Simulation summary

We ran r²SCAN on the (V(O) + Ga(Mg)) complex in MgO [Fm-3m, no. 225] (charge state +1) (remark: such values missed their lab check, which had only other elements; the frozen core may make Mg's shifts 10 to 20% too large) and found that its initial-state Mg 2p BE shift vs. the perfect crystal (avg. of 4 atoms, 2.4 Å from defect center) is 0.59 eV and its initial-state Mg 2p core-level binding energy shift relative to the pristine crystal for an atom 3.1 Å from the defect center is 0.63 eV.